First-principles data

Calculations on a (100) slab of Sn4Ni (P4/nbm, no. 125) (9.4 Å film) with r²SCAN yield an electron work function of 4.45 eV.

Calculations on a slab cut parallel to the (001) plane of NiPd4 (about 9 Å thick ({100} on the underlying cubic axes), with Li for the outermost Pd) with r²SCAN yield an electron work function of 2.99 eV.

Calculations on a (001) slab of ZnRuO4 (P2/c, no. 13) (10.0 Å film) with r²SCAN yield an electron work function of 6.24 eV.

With BLYP, we obtain for a (110) slab of CrWNb2C2 (P4mm, no. 99) (6.7 Å film) an electron work function of 3.77 eV.

Calculations on a (11-20) slab of Ni3PtSc4 (R-3m, no. 166) (11.2 Å film) with HSE12s yield an electron work function of 3.54 eV.

Calculations on a slab cut parallel to the (001) plane of InZn3 (about 8 Å thick) with PBEsol yield an electron work function of 4.39 eV.

With N12, we obtain for a (110) slab of AlPd4Sc5 (P4/mmm, no. 123) (9.3 Å film) an electron work function of 3.34 eV.

Calculations on the (0001) surface of Y3Co2 (P-3m1) (11.6 Å film) with HSE06 yield an electron work function of 2.52 eV.

With WC, we obtain for the (100) surface of TaRh2Zn (I4/mmm) (6.1 Å film) an electron work function of 4.32 eV.

With HSE06, we obtain for the (110) surface of Fe4Ge (I4/m) (13.1 Å film) (remark: doubtful) an electron work function of 3.73 eV.

With PBEsol, we obtain for the (100) surface of SrMg2Sn2 (P4/nmm) (4.7 Å film) an electron work function of 3.43 eV.

Calculations on a (010) slab of NiNbZrP (P2_1/m, no. 11) (5.3 Å film) with r2SCAN+rVV10 yield an electron work function of 3.73 eV.